trigonal HfNiCl6 (space group No. 163), at 300 K; r2SCAN+U+rVV10; median group velocity vg of the heat carriers in the most thermally resistive direction 1.2 km/s; median relaxation time of heat-carrying phonons along the lowest-κ direction 16 ps
trigonal SnCa2I6 (space group No. 162), at 300 K; r2SCAN+rVV10; median group velocity vg of the heat carriers in the most thermally resistive direction 0.75 km/s; median relaxation time of heat-carrying phonons along the lowest-κ direction 15 ps
niobium trisulfide-HP (space group No. 11), at 600 K; r2SCAN+rVV10; median group velocity vg of the heat carriers in the most thermally resistive direction 1.7 km/s; median relaxation time of heat-carrying phonons along the lowest-κ direction 26 ps
monoclinic ThAg2Ba2Se5 (space group No. 12), at 300 K; r2SCAN+rVV10; median group velocity vg of the heat carriers in the most thermally resistive direction 1.0 km/s; median relaxation time of heat-carrying phonons along the lowest-κ direction 20 ps
orthorhombic BiZnSr2As (space group No. 36), at 600 K; r2SCAN+rVV10; median group velocity vg of the heat carriers in the most thermally resistive direction 1.5 km/s; median relaxation time of heat-carrying phonons along the lowest-κ direction 10 ps
hexagonal gallium(II) sulfide (space group No. 187), at 300 K; r2SCAN+rVV10; median group velocity vg of the heat carriers in the most thermally resistive direction 1.3 km/s; median relaxation time of heat-carrying phonons along the lowest-κ direction 67 ps
Sr2FeCrAsO3 (space group P4/nmm), at 300 K; r2SCAN meta-GGA; median group speed of heat-carrying modes in the direction of best heat conduction 2.1 km/s; median phonon lifetime (heat-carrying modes, κ_max direction) 11 ps
orthorhombic Ga2SeS2 (space group No. 44), at 600 K; r2SCAN meta-GGA; median group velocity vg of the heat carriers in the most thermally resistive direction 1.7 km/s; median relaxation time of heat-carrying phonons along the lowest-κ direction 21 ps
monoclinic niobium oxide dibromide (space group No. 5), at 300 K; r2SCAN+rVV10; median group speed of heat-carrying modes in the direction of best heat conduction 4.8 km/s; median phonon lifetime (heat-carrying modes, κ_max direction) 3.9 ps
triclinic Lu2CuS2O14Te2 (space group No. 2), at 300 K; r2SCAN meta-GGA; median group velocity vg of the heat carriers in the most thermally resistive direction 1.3 km/s; median relaxation time of heat-carrying phonons along the lowest-κ direction 9.9 ps
triclinic YPSe3S (space group No. 2), at 600 K; r2SCAN+rVV10; median group velocity vg of the heat carriers in the most thermally resistive direction 1.1 km/s; median relaxation time of heat-carrying phonons along the lowest-κ direction 14 ps
orthorhombic tungsten difluoride dioxide (space group No. 63), at 600 K; r2SCAN+rVV10; median group velocity vg of the heat carriers in the most thermally resistive direction 1.3 km/s; median relaxation time of heat-carrying phonons along the lowest-κ direction 2.1 ps
rhombohedral germanium phosphide (space group No. 166), at 600 K; r2SCAN+rVV10; median group velocity vg of the heat carriers in the most thermally resistive direction 1.9 km/s; median relaxation time of heat-carrying phonons along the lowest-κ direction 220 ps
monoclinic PdGeSeS2 (space group No. 12), at 300 K; r2SCAN+rVV10; median group velocity vg of the heat carriers in the most thermally resistive direction 0.96 km/s; median relaxation time of heat-carrying phonons along the lowest-κ direction 35 ps
monoclinic AsSe2 (space group No. 5), at 300 K; r2SCAN+rVV10; median group velocity vg of the heat carriers in the most thermally resistive direction 0.78 km/s; median relaxation time of heat-carrying phonons along the lowest-κ direction 11 ps
CrP2O8 (space group C2/c), at 600 K; r2SCAN meta-GGA; median group velocity vg of the heat carriers in the most thermally resistive direction 2.0 km/s; median relaxation time of heat-carrying phonons along the lowest-κ direction 2.9 ps
tetragonal barium thioaluminate (space group No. 125), at 600 K; r2SCAN+rVV10; median group speed of heat-carrying modes in the direction of best heat conduction 3.2 km/s; median phonon lifetime (heat-carrying modes, κ_max direction) 2.0 ps
rhombohedral potassium lanthanum sulfide (space group No. 166), at 600 K; r2SCAN+rVV10; median group speed of heat-carrying modes in the direction of best heat conduction 1.8 km/s; median phonon lifetime (heat-carrying modes, κ_max direction) 4.1 ps
hexagonal Ga3InSe4 (space group No. 186), at 600 K; r2SCAN+rVV10; median group speed of heat-carrying modes in the direction of best heat conduction 1.5 km/s; median phonon lifetime (heat-carrying modes, κ_max direction) 17 ps
monoclinic InSbS (space group No. 8), at 300 K; r2SCAN+rVV10; median group speed of heat-carrying modes in the direction of best heat conduction 1.5 km/s; median phonon lifetime (heat-carrying modes, κ_max direction) 28 ps
CuSbS3 (space group R-3), at 300 K; r2SCAN+rVV10; median group speed of heat-carrying modes in the direction of best heat conduction 2.8 km/s; median phonon lifetime (heat-carrying modes, κ_max direction) 35 ps
Ba2CaCr2O6 (space group I4/mmm), at 300 K; r2SCAN+U; median group velocity vg of the heat carriers in the most thermally resistive direction 2.5 km/s; median relaxation time of heat-carrying phonons along the lowest-κ direction 17 ps
trigonal VGaInF6 (space group No. 149), at 300 K; r2SCAN+U; median group velocity vg of the heat carriers in the most thermally resistive direction 1.1 km/s; median relaxation time of heat-carrying phonons along the lowest-κ direction 3.2 ps
monoclinic Ge3AsP2 (space group No. 12), at 300 K; r2SCAN+rVV10; median group velocity vg of the heat carriers in the most thermally resistive direction 0.78 km/s; median relaxation time of heat-carrying phonons along the lowest-κ direction 64 ps